Simulation summary

Calculations on an antipolar Pbca Hf0.5Zr0.5O2 (001) slab in vacuum (6 cation layers) (indexed on a 10.0 × 5.2 × 5.1 Å cell, Hf and Zr in alternate planes, bare, doped with 1 Ge for Hf per 53 Å² cell, dopants in the outermost cation layer) with r2SCAN+rVV10 (remark: not checked against measurements) yield a site-averaged germanium effective coordination number of 3.9, a ⟨d_bond⟩ of Ge of 1.761 Å, an average Bader charge of Ge of 2.43 e and a mean Δ(bond vector) far from dopants of 0.01 Å.